crystal  case  method  remark  Mo 3d5/2 core-level binding energy relative to EF (calibrated against one experimental peak) [eV]  Mo 3d5/2 binding energy shift relative to the substrate peak [eV]  ΔBE_initial(Mo 3d5/2) vs. substrate peak [eV]  ΔBE_final(Mo 3d5/2) vs. substrate peak [eV]
adsorbate-free Mo (110) facet  surface Mo atom (bonded to H and 10 Mo; level with the adsorbate-free surface's top heavy atom; one of 2 alike) beside the adsorbed product of the step SiHMe3 → SiMe3* + H*, coverage 0.89 per nm²  r2SCAN ΔSCF on r2SCAN+rVV10 geometries  its lab check passed, but had no case like this; the product may have lower forms  227.70  -0.19  -0.11  -0.08